an interstitial H2 molecule in amorphous In-Zn oxide (In:Zn = 1:3), mean over sites beside voids | HSE06 (relaxed in HSE06) + transition-state theory with r2SCAN prefactors (remark: a learned potential made the glass; not checked against measurements) | log10 of the lowest-barrier hop rate per second for H2 migration, charge 0, at 100 °C: 0.6 | log10 of the lowest-barrier hop rate per second for H2 migration, charge 0, at 250 °C: 4.1 | log10 of the lowest-barrier hop rate per second for H2 migration, charge 0, at 400 °C: 6.0
decomposition of surface-bound CCCCC to surface-bound CCC and C2 on silicon-terminated TaSi2(10-12) | RPBE//rev-vdW-DF2 (remark: not checked against measurements; the surface itself rearranges) | reaction energy at infinite separation of the adsorbed species: -0.30 eV
Mo2N in I41/amd, H randomly substituted for N, concentration 19% on the nitrogen sublattice, 6.2 per 100 sites overall | PBEsol (remark: the perfect host distorts too; even the perfect host changes shape in PBEsol, so it may not keep this structure) | volumetric mass density: 9.69 g/cc | relative volume difference from the pristine crystal with the same number of sites (uncertain by 0.5 percentage points or more): -2.3 %
anatase TiO2 with 1 Zn for Ti and 1 O vacancy in 12 formula units, lowest arrangement found, stress-free, space group Cm, the ideal anatase cell's axes a ≤ b | PBEsol (remark: not checked against measurements) | cell parameter a: 3.721 Å | b-axis lattice constant: 3.812 Å | lattice parameter c: 9.817 Å | volume per f.u.: 34.81 Å³ | maximum angular distortion of the unit cell from 90°: 0.7 degrees